{"formula": "Ru2PtGa4", "sg": "I4/mmm", "xc": "r2SCAN meta-GGA", "unscreened plasma energy of free electrons [eV]": 4.31, "least unscreened plasma energy over polarisations [eV]": 4.16, "lowest plasmon [eV]": 18.91, "plasmonic quality −ε1/ε2 at 633 nm": 0.20, "sunlight absorbed by an opaque piece [%]": 43, "daylight through a 10 nm film [%]": 32}
{"formula": "CuMnCrS4", "sg": "Imma", "xc": "r2SCAN meta-GGA", "mean Bader charge (Cu) [e]": 0.63, "mean Bader charge (Mn) [e]": 1.35, "mean Bader charge (Cr) [e]": 1.40, "mean Bader charge (S) [e]": -0.84}
{"formula": "Sr2Rh2Sb", "sg": "C2/c", "xc": "r2SCAN meta-GGA", "bulk modulus [GPa]": 69}
{"formula": "SrMg2Si2", "sg": "I4/mmm", "xc": "r2SCAN meta-GGA", "formation energy [eV per atom]": -0.38}
{"formula": "Cu3Al2(SeO3)6", "sg": "P21/c", "xc": "r2SCAN+U", "field gradient Vzz (Al) [×10²¹ V/m²]": 1.05, "field gradient's asymmetry (Al)": 0.09, "quadrupole coupling size (Al) [MHz]": 3.73, "highest NQR line (Al) [MHz]": 1.12}
{"formula": "Y3PdSe2", "sg": "Fddd", "xc": "r2SCAN meta-GGA", "mean Bader basin volume (Y) [Å³]": 16.1, "mean Bader basin volume (Pd) [Å³]": 33.8, "mean Bader basin volume (Se) [Å³]": 32.2}
{"formula": "KCa2Nb3O10", "sg": "P21/m", "xc": "r2SCAN meta-GGA", "nearest neighbours (Nb–O) [Å]": 1.76, "nearest neighbours (Ca–O) [Å]": 2.30, "nearest neighbours (K–O) [Å]": 2.73}
{"formula": "Ba3Pd2Zn4", "sg": "C2/m", "xc": "r2SCAN meta-GGA", "states at the Fermi level per eV per atom of its element (Ba 5d)": 0.88, "states at the Fermi level per eV per atom of its element (Pd 4d)": 0.12, "states at the Fermi level per eV per atom of its element (Zn 3d)": 0.006}